Calculated properties

| Crystal | Space group | System | Theory | Remark | Result |
|---|---|---|---|---|---|
| Ga2InScN4 | No. 12 | (0 1 0) face, 7.8 Å thick film | TASK | doubtful: the gap is so narrow that the bands may be crossed or inverted | calculated min. direct gap 0.048 eV |
| Ag2WSe4 | I-42m | sheet, 1 layer | HISS | - | calculated min. direct gap 2.280 eV; directionally averaged hole effective mass (harmonic mean) 0.429 m_0 |